Calculated properties

formula  space group  method  cohesive energy by AFQMC [eV per atom]  share of the cohesive energy that comes from correlation [%]
alpha-AgGaO2  R-3m  AFQMC on cohesion (with the RPA's size correction)  4.25  47
CaGeLi2Se4  I-42m  AFQMC on cohesion (with the RPA's size correction)  3.701  36
chalcopyrite CaGeN2  -  AFQMC on cohesion (with the RPA's size correction)  4.66  47
BaGe6N8  Imm2  AFQMC on cohesion (with the RPA's size correction)  4.69  49.2